compound & symmetry & functional & result \\
\hline
hexagonal Nb₄CoS₈ & #194 & r2SCAN meta-GGA & average QTAIM atomic volume of Co 10.4 Å3; average QTAIM atomic volume of Nb 12.9 Å3; average QTAIM atomic volume of S 21.3 Å3 \\
orthorhombic SmLiGe₂ & #62 & r2SCAN meta-GGA & free-carrier plasma frequency 2.75 eV; root-mean-square Fermi velocity 4.26 ×10⁵ m/s; bulk resistivity × electron mean free path 29.4 ×10⁻¹⁶ Ω m²; minimum unscreened plasma frequency 2.11 eV; ωp,max 3.71 eV; product of resistivity and electron mean free path along the most favourable axis 17.7 ×10⁻¹⁶ Ω m² \\
orthorhombic KV₂O₁₃I₃ & #46 & r2SCAN meta-GGA & average QTAIM atomic volume of K 22.1 Å3; average QTAIM atomic volume of V 6.5 Å3; average QTAIM atomic volume of I 15.4 Å3; average QTAIM atomic volume of O 15.4 Å3 \\
tetragonal Mn₇GeN₂ & #123 & r2SCAN meta-GGA & mean imaginary dielectric constant ε₂ due to interband transitions at wavelengths of 800 to 2500 nm 27 \\
tetragonal Ru₅Hf₂MgB₂ & #127 & r2SCAN meta-GGA & Hf 5d orbital occupancy per atom 2.8; EF-referenced center of mass of the occupied Hf 5d partial DOS -2.55 eV; Ru 4d orbital occupancy per atom 7.4; EF-referenced center of mass of the occupied Ru 4d partial DOS -2.36 eV; B 2p orbital occupancy per atom 2.4; EF-referenced center of mass of the occupied B 2p partial DOS -3.99 eV \\
orthorhombic CuRu₅Nb₆ & #71 & r2SCAN meta-GGA & average QTAIM atomic volume of Nb 13.6 Å3; average QTAIM atomic volume of Ru 18.5 Å3; average QTAIM atomic volume of Cu 13.8 Å3 \\
tetragonal Ru₅WTi₄ & #123 & r2SCAN meta-GGA & V/N 14 Å³ per atom \\
orthorhombic Zn₂AuMgLa & #44 & r2SCAN meta-GGA & Mg quadrupolar coupling magnitude 5.73 MHz; highest ν_NQR(Mg) 1.70 MHz \\